Task: estimate the PBEsol ΔSCF on r2SCAN+rVV10 geometries result for a C atom (bonded to H, 2 C and Pt) of intact adsorbed Pt(MeCp)Me3 on clean (100) surface of silicon with p(2×2) ordering of buckled dimers (θ = 0.85 nm⁻²) (remark: its lab check passed, but had no case like this; partly dissociated, with a bond stretched by over 18%; at best metastable, as a reacted form is lower; less sure, as electrons probably drifted into a level that the hole pulls down).
Answer: C 1s BE (vs. E_vac of the adsorbate-free surface, one-point calibration to experiment) 289.49 eV